First-principles data

r²SCAN shifted to the HSE06 gap run on Gd3Cu3Sb4 (#220) finished: long-wavelength index of refraction = 4.65, ε∞ = 21.7, optical constant n at 589 nm = 4.77, optical absorption edge at 1 μm⁻¹ (direct transitions only) = 0.74 eV, calculated absorption threshold measured from the band-gap energy = 0.29 eV, optical absorption edge at 10 μm⁻¹ (direct transitions only) = 1.30 eV
r²SCAN+rVV10 run on AuIBr (#2) finished: bare intraband plasma frequency ħω_p = 2.87 eV, minimum unscreened plasma energy over polarizations = 0.28 eV, lowest volume plasmon energy Ep = 1.49 eV, width of the transparent region above the plasmon frequency = 0.00 eV, solar absorptivity of the opaque material = 68 %, daylight transmittance of a 10 nm film = 63 %